Calculated properties

Pb(OH)Cl [C2/m] | r2SCAN+rVV10 | one-dimensional r.m.s. amplitude of vibration of lead atoms at 0 K 0.039 Å | one-dimensional r.m.s. amplitude of vibration of oxygen atoms at 0 K 0.065 Å | one-dimensional r.m.s. amplitude of vibration of hydrogen atoms at 0 K 0.151 Å | one-dimensional r.m.s. amplitude of vibration of chlorine atoms at 0 K 0.067 Å
YCo3O6 [C2/m] | r2SCAN+U | one-dimensional r.m.s. amplitude of vibration of yttrium atoms at 0 K 0.036 Å | one-dimensional r.m.s. amplitude of vibration of cobalt atoms at 0 K 0.032 Å | one-dimensional r.m.s. amplitude of vibration of oxygen atoms at 0 K 0.048 Å
SnGeSi2 [I-42d] | r²SCAN | one-dimensional r.m.s. amplitude of vibration of tin atoms at 0 K 0.038 Å | one-dimensional r.m.s. amplitude of vibration of germanium atoms at 0 K 0.041 Å | one-dimensional r.m.s. amplitude of vibration of silicon atoms at 0 K 0.049 Å
pyrochlore Mn2Sb2O7 | r2SCAN+U | one-dimensional r.m.s. amplitude of vibration of manganese atoms at 0 K 0.052 Å | one-dimensional r.m.s. amplitude of vibration of antimony atoms at 0 K 0.028 Å | one-dimensional r.m.s. amplitude of vibration of oxygen atoms at 0 K 0.057 Å
Fr2LiCeBr6 [Fm-3m] | r2SCAN+U | one-dimensional r.m.s. amplitude of vibration of francium atoms at 0 K 0.050 Å | one-dimensional r.m.s. amplitude of vibration of lithium atoms at 0 K 0.118 Å | one-dimensional r.m.s. amplitude of vibration of cerium atoms at 0 K 0.040 Å | one-dimensional r.m.s. amplitude of vibration of bromine atoms at 0 K 0.060 Å
Cs3Cu2Br5 [Pnma] | r2SCAN+rVV10 | one-dimensional r.m.s. amplitude of vibration of cesium atoms at 0 K 0.053 Å | one-dimensional r.m.s. amplitude of vibration of copper atoms at 0 K 0.063 Å | one-dimensional r.m.s. amplitude of vibration of bromine atoms at 0 K 0.058 Å
yellow-phase CsPbI3 | r2SCAN+rVV10 | one-dimensional r.m.s. amplitude of vibration of cesium atoms at 0 K 0.053 Å | one-dimensional r.m.s. amplitude of vibration of lead atoms at 0 K 0.043 Å | one-dimensional r.m.s. amplitude of vibration of iodine atoms at 0 K 0.050 Å
CrIrF6 [R-3] | r2SCAN+U | one-dimensional r.m.s. amplitude of vibration of chromium atoms at 0 K 0.037 Å | one-dimensional r.m.s. amplitude of vibration of iridium atoms at 0 K 0.027 Å | one-dimensional r.m.s. amplitude of vibration of fluorine atoms at 0 K 0.058 Å
NbFeRuGa [F-43m] | r²SCAN | one-dimensional r.m.s. amplitude of vibration of niobium atoms at 0 K 0.032 Å | one-dimensional r.m.s. amplitude of vibration of iron atoms at 0 K 0.038 Å | one-dimensional r.m.s. amplitude of vibration of ruthenium atoms at 0 K 0.031 Å | one-dimensional r.m.s. amplitude of vibration of gallium atoms at 0 K 0.037 Å
YMoO3 [Pnma] | r2SCAN+U | one-dimensional r.m.s. amplitude of vibration of yttrium atoms at 0 K 0.037 Å | one-dimensional r.m.s. amplitude of vibration of molybdenum atoms at 0 K 0.031 Å | one-dimensional r.m.s. amplitude of vibration of oxygen atoms at 0 K 0.059 Å
V4Co5As5 [I-4] | r²SCAN | one-dimensional r.m.s. amplitude of vibration of vanadium atoms at 0 K 0.037 Å | one-dimensional r.m.s. amplitude of vibration of cobalt atoms at 0 K 0.036 Å | one-dimensional r.m.s. amplitude of vibration of arsenic atoms at 0 K 0.036 Å
ScVCo2Sb2 [Pmn21] | r²SCAN | one-dimensional r.m.s. amplitude of vibration of scandium atoms at 0 K 0.042 Å | one-dimensional r.m.s. amplitude of vibration of vanadium atoms at 0 K 0.040 Å | one-dimensional r.m.s. amplitude of vibration of cobalt atoms at 0 K 0.038 Å | one-dimensional r.m.s. amplitude of vibration of antimony atoms at 0 K 0.032 Å